Crystal & Symmetry & System & Method & Remark & Result \\
\hline
ordered Zr$_{0.5}$Ti$_{0.5}$Cu & Amm2 & (100)-plane biaxial strain: -1.6% & DFT (PBEsol) & - & N(E) within ~0.2 eV of E$_F$ 1.228 states/eV per atom; average Fermi velocity 1.832 10⁵ m/s; energy relative to the unstrained structure 5.380 meV atom⁻¹; average in-plane stress (tensile positive) -3.010 GPa \\
In$_4$Te$_2$SeS & P3m1 & (0001)-plane biaxial strain: -1% & PBE+D3(BJ) & - & a 4.107 Å; unit-cell parameter c 17.07 Å; volumetric mass density 5.496 g/cm³; mean nearest-neighbor separation 2.714 Å; shortest Se–neighbor distance in the first coordination shell 2.679 Å; longest center-to-vertex distance in the Se coordination polyhedron 2.679 Å \\
SbSe$_2$ & C2/c & - & HSE06@PBE & doubtful: the step to a band edge, which was taken from another method's bands, may not hold here & theoretical E$_g$ 0.62 eV \\
Tl3AlGa2S3Se3 & Cm & - & HSE06 hybrid DFT & - & theoretical minimum direct band gap 0.931 eV \\